DFT results

Tersoff (force field) gives GeSi$_{5}$ [P3m1] (under an applied pressure of 4 GPa) (remark: without LO-TO splitting) a highest zone-center phonon of 554 cm⁻¹.

Stillinger-Weber (force field) predicts that ordered Cd$_{0.5}$Hg$_{0.5}$Te [R3m] (remark: without LO-TO splitting) has a highest zone-center phonon of 198 cm⁻¹.